DFT-LDA run on alpha-As2Te3 [C2/m], -3% uniaxial strain along [001] finished: energy relative to the unstrained cell = 3.462 meV/atom, uniaxial stress, positive in tension = -1.288 GPa
HSE06+D3(BJ) run on BiSbS2Te [Cm, #8] finished: volume = 26 Å³/atom
PET-OMAD-S (machine-learned potential) run on Al3N2Sb [P3m1, #156], on the lattice of Al3N2As (remark: without LO-TO splitting) finished: highest zone-center phonon = 765 cm-1
DFT (PBEsol) run on SrCaNI [P-3m1] finished: lowest optical phonon at the zone centre (negative if imaginary) = 49.01 cm⁻¹, mean electronic relative permittivity = 5.809, long-wavelength refractive index (mean over directions) = 2.410, birefringence (extraordinary less ordinary index) = 0.012